Simulation summary

Crystal	Symmetry	System	Method	Remark	Work function Φ [eV]
Co2Ag2Cu	-	(001)-cut slab, thickness: approx. 11 Å, indexing: ordered cell, substitution: In for outermost Ag	DFT (r2SCAN)	-	4.30
Nb4W2Mo3(11-20) surface	P-3m1	slab thickness = 6.8 Å	DFT-PBEsol	-	4.72
FeRh4Si2(0001) surface	R-3m	slab thickness = 19.9 Å	DFT (r2SCAN)	-	4.40
Ta4Ru	I4/m	(100) surface, 7.2 Å film	hybrid DFT (HSE06)	-	3.87
CoPt	-	(001) film, about 7 Å thick	optPBE-vdW	-	5.67
ZnVO3(1 0 0) surface	Pnma	slab thickness = 5.1 Å	DFT-PBEsol	-	4.23
V3Mo3Sb2(10-10) surface	R32	slab thickness = 6.1 Å	r2SCAN+SOC	-	4.10
Nb3Au(1 1 0) surface	P4/mmm	slab thickness = 9.5 Å	r2SCAN+SOC	-	4.39
Sc5Si3(1 0 1) surface	I4/mcm	slab thickness = 11.9 Å	hybrid DFT (HSE06)	-	3.43
NbNi4(1 0 0) surface	Imma	slab thickness = 7.6 Å	DFT-PBEsol	-	4.83
YCuBi2	P4/nmm	(100) surface, 9.0 Å film	hybrid DFT (HSE06)	-	3.93
TaRh2(0 0 1) surface	Cmcm	slab thickness = 9.7 Å	DFT (LDA)	-	4.66
Pt5NiGeSi2(0 1 0) surface	Amm2	slab thickness = 11.5 Å	hybrid DFT (HSE06)	-	5.09
Y5Bi4Se	I4/m	(100) surface, 19.4 Å film	HISS	-	3.43
Ag2Cu7(11-20) surface	R-3	slab thickness = 9.1 Å	DFT (LDA)	doubtful: the k-mesh, or the interpolation on it, may be too coarse	4.89
RuNiCuAl2(1 1 0) surface	I4mm	slab thickness = 6.3 Å	DFT-PBEsol	-	4.80